Simulation summary

According to r²SCAN+rVV10, C16H15BrN2O (P-1) has an average Bader charge of C of 0.16 e, an average Bader charge of H of 0.08 e, an average Bader charge of O of -1.26 e, an average Bader charge of N of -1.26 e and an average Bader charge of Br of -0.10 e.
According to r²SCAN, Y8PSe4S3 (R-3m) has an interband ε_2 at 0.5 eV of 74, an interband ε_2 at 0.75 eV of 19, an interband ε_2 at 1 eV of 7.5, an interband ε_2 at 1.25 eV of 17, an interband ε_2 at 1.5 eV of 15 and an interband ε_2 at 2 eV of 4.5.
At the r²SCAN+rVV10 level, C12H11N3 (P21) shows an average atomic basin volume of carbon from Bader analysis of 11.0 Å^3, an average atomic basin volume of hydrogen from Bader analysis of 6.3 Å^3 and an average atomic basin volume of nitrogen from Bader analysis of 12.1 Å^3.
At the r²SCAN level, Mo12CoSi3 (Pmmm) shows a volume of 15 A^3/atom.